DFT results

According to transition-state theory on r2SCAN+rVV10, MoOF4 adsorbed on a full inhibitor layer of aniline (bound by aniline → C6H6N* + ½ H2; 2.7 per nm²) on bare W(110) (1.48 nm² cell) (remark: not checked against measurements; the inhibitors move aside, over an unknown barrier; with estimated vibrations) has a log10(A_des / s⁻¹) for molecular desorption at 400 °C of 18.5.
At the transition-state theory on r2SCAN+rVV10 level, H2 adsorbed on Si(100)-(2×1), with one H on each dimer atom, carrying the product of Ru(PhEt)(Et-chd) → Ru(PhEt)* + Et-chd (A = 1.18 nm² per cell) (remark: not checked against measurements; the precursor's own reaction is doubtful) shows a log10(A_des / s⁻¹) for molecular desorption at 250 °C of 12.5, a log10 of the molecular desorption rate constant in s⁻¹ at 150 °C of 12.6, a log10 of the molecular desorption rate constant in s⁻¹ at 250 °C of 12.6, a log10 of the molecular desorption rate constant in s⁻¹ at 350 °C of 12.6 and a log10 of the molecular desorption rate constant in s⁻¹ at 450 °C of 12.5.
According to transition-state theory on r2SCAN+rVV10, tricarbonyl(trimethylenemethane)ruthenium adsorbed on a full inhibitor layer of diethyl sulfide (bound by Et2S → C4H9S* + ½ H2; 2.7 per nm²), less one molecule per cell, on clean Cu(111) surface (A = 1.48 nm² per cell) (remark: not checked against measurements; the inhibitors move aside, over an unknown barrier; with estimated vibrations) has a log10(A_des / s⁻¹) for molecular desorption at 250 °C of 18.1, a log10 of the molecular desorption rate constant in s⁻¹ at 150 °C of 7.5, a log10 of the molecular desorption rate constant in s⁻¹ at 250 °C of 9.5 and a log10 of the molecular desorption rate constant in s⁻¹ at 350 °C of 10.9.
At the transition-state theory on r2SCAN+rVV10 level, H2 adsorbed on TiN(111) with a full layer of O in the places of the next N, and H on one O in three, carrying the product of O-H* + MoOCl4 → O-MoOCl3* + HCl (A = 0.93 nm² per cell) (remark: not checked against measurements; the precursor's own reaction is doubtful) shows a log10(A_des / s⁻¹) for molecular desorption at 250 °C of 12.7, a log10 of the molecular desorption rate constant in s⁻¹ at 150 °C of 12.8, a log10 of the molecular desorption rate constant in s⁻¹ at 250 °C of 12.8, a log10 of the molecular desorption rate constant in s⁻¹ at 350 °C of 12.8 and a log10 of the molecular desorption rate constant in s⁻¹ at 450 °C of 12.7.
According to transition-state theory on r2SCAN+rVV10, HfCl4 adsorbed on a full inhibitor layer of methanesulfonic acid (bound by MeSO3H → CH3SO3* + ½ H2; 5.7 per nm²), less one molecule per cell, on clean Ru(0001) surface (A = 1.57 nm² per cell) (remark: not checked against measurements; a better pose may have been missed; the inhibitors move aside, over an unknown barrier; with estimated vibrations) has a log10(A_des / s⁻¹) for molecular desorption at 250 °C of 17.6.
According to transition-state theory on r2SCAN+rVV10, H2 adsorbed on amorphous MoO3 with 4.1 OH per nm² (a model of molybdenum's native oxide), carrying the product of O-H* + Ru(acac)2(CO)2 → O-Ru(acac)(CO)2* + Hacac (A = 1.46 nm² per cell) (remark: not checked against measurements; one patch of a glass that a learned potential made; the precursor's own reaction is doubtful) has a log10(A_des / s⁻¹) for molecular desorption at 250 °C of 12.5, a log10 of the molecular desorption rate constant in s⁻¹ at 250 °C of 12.9, a log10 of the molecular desorption rate constant in s⁻¹ at 350 °C of 12.9 and a log10 of the molecular desorption rate constant in s⁻¹ at 450 °C of 12.8.
According to transition-state theory on r2SCAN+rVV10, H2 adsorbed on methylated amorphous SiO2 (a model of SiOCH), with 2.8 Si-CH3 and 1.4 OH per nm², carrying the product of Mo(CO)6 → Mo(CO)5* + CO (A = 1.45 nm² per cell) (remark: not checked against measurements; one patch of a glass that a learned potential made; the slab may have a lower form) has a log10(A_des / s⁻¹) for molecular desorption at 250 °C of 12.5, a log10 of the molecular desorption rate constant in s⁻¹ at 150 °C of 12.6, a log10 of the molecular desorption rate constant in s⁻¹ at 250 °C of 12.6, a log10 of the molecular desorption rate constant in s⁻¹ at 350 °C of 12.6 and a log10 of the molecular desorption rate constant in s⁻¹ at 450 °C of 12.5.
At the transition-state theory on r2SCAN+rVV10 level, H2 adsorbed on a full inhibitor layer of 3-hexyne (bound by hexyne → C6H9* + ½ H2; 3.4 per nm²) on clean Co(0001) surface (A = 1.47 nm² per cell) (remark: this method missed its lab check on layers' densities and losses) shows a log10(A_des / s⁻¹) for molecular desorption at 250 °C of 11.9, a log10 of the molecular desorption rate constant in s⁻¹ at 150 °C of 12.4, a log10 of the molecular desorption rate constant in s⁻¹ at 250 °C of 12.3, a log10 of the molecular desorption rate constant in s⁻¹ at 350 °C of 12.2 and a log10 of the molecular desorption rate constant in s⁻¹ at 450 °C of 12.2.
According to transition-state theory on r2SCAN+rVV10, H2 adsorbed on amorphous Ta2O5 with 4.7 OH per nm², carrying the product of O-H* + Ru(acac)2(CO)2 → O-Ru(acac)(CO)2* + Hacac (A = 1.27 nm² per cell) (remark: not checked against measurements; one patch of a glass that a learned potential made; the precursor's own reaction is doubtful; the reference surface relaxed to a lower form; the slab has a lower form) has a log10(A_des / s⁻¹) for molecular desorption at 250 °C of 12.4, a log10 of the molecular desorption rate constant in s⁻¹ at 150 °C of 12.5, a log10 of the molecular desorption rate constant in s⁻¹ at 250 °C of 12.5, a log10 of the molecular desorption rate constant in s⁻¹ at 350 °C of 12.4 and a log10 of the molecular desorption rate constant in s⁻¹ at 450 °C of 12.4.
At the transition-state theory on r2SCAN+rVV10 level, bis(ethylcyclopentadienyl)ruthenium adsorbed on a full inhibitor layer of 3-hexyne (bound by hexyne + H* → C6H11*; 2.7 per nm²) on amorphous WO3 with an OH density of 4.1 nm⁻², as a model of native W oxide (A = 1.46 nm² per cell) (remark: not checked against measurements; one patch of a glass that a learned potential made; with estimated vibrations) shows a log10(A_des / s⁻¹) for molecular desorption at 250 °C of 18.2.
According to transition-state theory on r2SCAN+rVV10, H2 adsorbed on a full inhibitor layer of acetylacetone (enol) (bound by Hacac → C5H7O2* + H*; 2.6 per nm²) on clean C54-TiSi2(001) (A = 1.57 nm² per cell) (remark: this method missed its lab check on layers' densities and losses; the slab has a lower form) has a log10(A_des / s⁻¹) for molecular desorption at 250 °C of 11.9, a log10 of the molecular desorption rate constant in s⁻¹ at 150 °C of 12.3, a log10 of the molecular desorption rate constant in s⁻¹ at 250 °C of 12.2, a log10 of the molecular desorption rate constant in s⁻¹ at 350 °C of 12.1 and a log10 of the molecular desorption rate constant in s⁻¹ at 450 °C of 12.1.
At the transition-state theory on r2SCAN+rVV10 level, MoCl5 adsorbed on a full inhibitor layer of 1-hexene (bound by BuCHCH2 → BuCHCH2*; 3.3 per nm²) on clean Mo(110) surface (A = 1.54 nm² per cell) (remark: not checked against measurements; the adsorbed precursor has a lower state, perhaps behind a barrier; with estimated vibrations) shows a log10(A_des / s⁻¹) for molecular desorption at 400 °C of 18.1.
According to transition-state theory on r2SCAN+rVV10, H2 adsorbed on hydroxylated monoclinic ZrO2(-111), with 4.5 bridging OH per nm², carrying the product of O-H* + Mo(NtBu)2(NMe2)2 → O-Mo(NtBu)2(NMe2)* + HNMe2 (A = 1.33 nm² per cell) (remark: not checked against measurements) has a log10(A_des / s⁻¹) for molecular desorption at 250 °C of 13.0, a log10 of the molecular desorption rate constant in s⁻¹ at 250 °C of 13.0, a log10 of the molecular desorption rate constant in s⁻¹ at 350 °C of 13.0 and a log10 of the molecular desorption rate constant in s⁻¹ at 450 °C of 13.0.
According to transition-state theory on r2SCAN+rVV10, HfI4 adsorbed on a full inhibitor layer of (dimethylamino)trimethylsilane (bound by SiMe3(NMe2) + H* → SiC3H9* + C2H7N; 2.5 per nm²), less one molecule per cell, on amorphous HfO2 with 6.7 OH per nm² (1.19 nm² cell) (remark: not checked against measurements; it binds more strongly between the inhibitors; one patch of a glass that a learned potential made; with estimated vibrations) has a log10(A_des / s⁻¹) for molecular desorption at 250 °C of 18.5, a log10 of the molecular desorption rate constant in s⁻¹ at 150 °C of 1.5, a log10 of the molecular desorption rate constant in s⁻¹ at 250 °C of 4.8 and a log10 of the molecular desorption rate constant in s⁻¹ at 350 °C of 7.0.